DFT results

HSE06-D3(BJ)//r²SCAN+rVV10 with a ωB97M-V cluster correction run on α-cristobalite SiO2(101) at a single-silanol coverage of 4.9 groups/nm², etch step (*O)3Zr(OH) + HF(g) + H2O(g) → (*O)3ZrF + H2O(g) + H2O(g) (HF replacing OH, with H2O as the proton's relay; Zr in place of the reacting Si atom), 1.63 nm² slab model (remark: not checked against measurements; a lower adsorbed state, with the proton already passed, may exist) finished: co-adsorption energy of both molecules before reaction (negative if bound) = -1.29 eV
HSE06-D3(BJ)//r²SCAN+rVV10 run on Si(111) with every top Si atom bearing a single H, etch step (*Si)3SiH + HF(g) + HF(g) → (*Si)3SiF + HF(g) + H2(g) (HF replacing H, with a second HF as the proton's relay), A = 1.15 nm² per surface cell (remark: not checked against measurements) finished: co-adsorption energy of both molecules before reaction (negative if bound) = -0.46 eV, reaction energy (from the separated reactants to the separated products) = -0.84 eV, reaction energy (from the separated reactants to the adsorbed products, before desorption) = -1.17 eV, desorption energy of both gaseous products = 0.33 eV